We ran the study of doping limits (r2SCAN, against HSE06's band edges) on rhombohedral Li8TaNb7O24 (R3, #146) and found that its VBM-referenced Fermi energy at the hole-doping limit is 2.29 eV and its upper limit of the Fermi level under n-type doping, measured down from the CBM is 0.72 eV.

When orthorhombic ZnIn2SnO6 (Ibca, #73) is calculated with the study of doping limits (r2SCAN, against HSE06's band edges), the VBM-referenced Fermi energy at the hole-doping limit is 2.14 eV and the upper limit of the Fermi level under n-type doping, measured down from the CBM is -0.82 eV.

When gallium(III) antimonide is calculated with the study of doping limits (r2SCAN, against HSE06's band edges), the VBM-referenced Fermi energy at the hole-doping limit is -0.84 eV, the upper limit of the Fermi level under n-type doping, measured down from the CBM is -0.27 eV and the higher of the two doping limits, each measured into the gap from its band edge is -0.27 eV.

We ran the study of doping limits (r2SCAN+rVV10, against HSE06's band edges) on trigonal ordered In0.5Al0.5N (P3m1, #156) and found that its VBM-referenced Fermi energy at the hole-doping limit is 0.57 eV and its upper limit of the Fermi level under n-type doping, measured down from the CBM is -1.20 eV.

When orthorhombic LuGaO3 is calculated with the study of doping limits (r2SCAN, against HSE06's band edges), the VBM-referenced Fermi energy at the hole-doping limit is 1.11 eV and the upper limit of the Fermi level under n-type doping, measured down from the CBM is 1.13 eV.

We ran the study of doping limits (r2SCAN, against HSE06's band edges) on Cs2Zn3SnP4 (Ibam) and found that its VBM-referenced Fermi energy at the hole-doping limit is 0.21 eV and its upper limit of the Fermi level under n-type doping, measured down from the CBM is 0.15 eV.

When tetragonal In2AlN3 (I-4m2, #119) is calculated with the study of doping limits (r2SCAN+rVV10, against HSE06's band edges), the VBM-referenced Fermi energy at the hole-doping limit is 0.55 eV and the upper limit of the Fermi level under n-type doping, measured down from the CBM is -1.73 eV.

When Hg3BeTe4 (I-42m) is calculated with the study of doping limits (r2SCAN+rVV10, against HSE06's band edges), the VBM-referenced Fermi energy at the hole-doping limit is -0.53 eV and the upper limit of the Fermi level under n-type doping, measured down from the CBM is 0.07 eV.

When stannite CuZn2InSe4 is calculated with the study of doping limits (r2SCAN, against HSE06's band edges), the VBM-referenced Fermi energy at the hole-doping limit is 0.30 eV, the upper limit of the Fermi level under n-type doping, measured down from the CBM is 0.17 eV and the min(n-type doping limit below CBM, p-type doping limit above VBM) is 0.17 eV.

We ran the study of doping limits (r2SCAN, against HSE06's band edges) on AlAsO4 (P3121) and found that its VBM-referenced Fermi energy at the hole-doping limit is 1.41 eV.

When cristobalite-like germanium(IV) selenide (I-42d, #122) is calculated with the study of doping limits (r2SCAN+rVV10, against HSE06's band edges), the VBM-referenced Fermi energy at the hole-doping limit is -0.23 eV.

When trigonal Al4C2SeS (P3m1, #156) is calculated with the study of doping limits (r2SCAN+rVV10, against HSE06's band edges), the VBM-referenced Fermi energy at the hole-doping limit is 0.63 eV, the upper limit of the Fermi level under n-type doping, measured down from the CBM is 0.34 eV and the higher of the two doping limits, each measured into the gap from its band edge is 0.63 eV.